Computed values

r2SCAN meta-GGA predicts that a neutral interstitial C atom (C_i) in orthorhombic Ti3MoSi4 (Pmmm, #47) (32-atom simulation cell) has a N(E) within ~0.4 eV of E_F of 0.546 states/eV per atom.
DFT (PBEsol) gives Gd replacing Ca (Gd_Ca) in ilmenite-type calcium metastannate (12.5% Gd substitution) a cell length a of 5.546 Å, a unit-cell parameter c of 15.18 Å, a mean dopant-site bond length (CN = 6) of 2.329 Å and a per-atom volume change ΔV/V_0 of 1.206 %.
HSE06 hybrid DFT gives the (110) surface plane of orthorhombic BaIrIn2 (Cmcm, #63) (4.1 Å thick film) a N(E) within ~0.2 eV of E_F of 0.378 states/eV per atom.
r²SCAN+rVV10 predicts that Bi replacing Si (Bi_Si) (site 1 of 3) in breyite (monocalcium silicate) (1-in-6 replacement) has an energy of substitution of 8.06 eV.
HSE06@PBE predicts that the (11-20) surface plane of trigonal lanthanum lutetium oxide (LaLuO3) (P3m1, #156) (5.6 Å thick film) has a theoretical E_g^dir of 4.421 eV. In experiments on bulk LaLuO3 (perovskite, Pnma), the optical gap is 5.6 eV.
r2SCAN meta-GGA predicts that the (001) surface plane of orthorhombic Ti5NbZn6 (Immm, #71) (17.8 Å thick film) (remark: doubtful) has a WF of 3.82 eV.
DFT (PBEsol) predicts that S replacing Cl (S_Cl) in rhombohedral RbNbCl6 (R-3m, #166) (1-in-24 replacement) has a net spin magnetisation per cell of 1 μB and a max. atomic spin moment m_s of 0.506 μB.
HSE06 hybrid DFT predicts that the (001) surface plane of monoclinic Pb2SeO4F2 (C2/c, #15) (8.3 Å thick film) has a theoretical E_g^dir of 5.315 eV.